DFT results

amorphous SiO₂ surface bearing 4.1 OH groups per nm², reaction [C5H15N2Si]* + Ru(tmm)(CO)3 → [C5H15N2Si]Ru(tmm)(CO)2* + CO (Ru(tmm)(CO)3 = tricarbonyl(trimethylenemethane)ruthenium) at a full inhibitor layer of tris(dimethylamino)(methyl)silane (bound by SiMe(NMe2)3 + H* → SiC5H15N2* + C2H7N; 1.4 per nm²), 1.45 nm² cell, gas at 10 Pa
functional: transition-state theory on optB88-vdW//r2SCAN+rVV10
remark: not checked against measurements; an unconfirmed saddle; one patch of a glass that a learned potential made; the slab has a lower form; with estimated vibrations
log10 of the rate constant from the adsorbed state in s⁻¹ at 250 °C: -6.9